First-principles data

KPH2S4 (space group I222)
functional: r²SCAN
distance to the next valence band: 0.46 eV

Sc4PS4 (space group I4/m)
functional: r²SCAN
absorption of a small sphere in water (400 to 700 nm): 12 μm²/μm³
absorption of a small sphere in water (700 to 1350 nm): 9.2 μm²/μm³

Sr3MgZn3 (space group Cmcm)
functional: r²SCAN
resistivity times mean free path along worst axis: 41.7 ×10⁻¹⁶ Ω m²
spin polarisation of current: 8 %

PrCoSi (space group P4/nmm)
functional: r²SCAN
mean Bader basin volume (Pr): 24.0 Å³
mean Bader basin volume (Co): 13.6 Å³
mean Bader basin volume (Si): 20.8 Å³

Ni7GaSb2As2 (space group I4/mmm, tetragonal)
functional: r²SCAN
colour CIELAB (L*): 83
colour CIELAB (a*): -1
colour CIELAB (b*): 4
colour CIELAB (C*): 4

La2MgIr2Al (space group Ibam, orthorhombic)
functional: r²SCAN
colour CIELAB (L*): 76
colour CIELAB (a*): 3
colour CIELAB (b*): -4
colour CIELAB (C*): 5

Ba2RuPtP (space group P4/nmm, tetragonal)
functional: r2SCAN+rVV10
states at the Fermi level per eV per atom of its element (Ba 5d): 0.55
states at the Fermi level per eV per atom of its element (Ru 4d): 0.27
states at the Fermi level per eV per atom of its element (Pt 5d): 0.067
states at the Fermi level per eV per atom of its element (P 3p): 0.12

urea phase I (carbamide)
functional: r2SCAN+rVV10
nearest neighbours (H–N): 1.01 Å
nearest neighbours (C–O): 1.26 Å